r²SCAN predicts that Ta2N3F [P-1] has an energy released on reaction with solid Cu of 0.00 eV per Cu atom and a first-stage gravimetric Cu uptake capacity of 0.0 %.